DFT results

wurtzite gallium mononitride, Cd on the Ga site complexed with Ca on the Ga site, charge +1, spin 3/2, about C1 symmetry, nucleus: Ga with 4 N at 1.92 to 1.96 Å, 1.96 Å from the atom with the most spin, the lower in isotropic coupling's size of 2 such | r2SCAN on HSE06 geometries (remark: a state with opposed spins is lower; the ground state is unsure) | nuclear quadrupole coupling constant (NQCC) of gallium-69: 17.8 MHz | spin density integrated over the atom's Voronoi cell: -0.007 electrons